Calculated properties

Q: What does GGA-PBEsol give for AuAg2Zn (space group I-4m2)?
A: The resistivity ρ at 300 K is 5 μΩ·cm.

Q: What does PBEsol+D3(BJ) give for ordered MgS0.2Te0.8 (space group I-4, #82)?
A: The calculated band gap is 2.5 eV.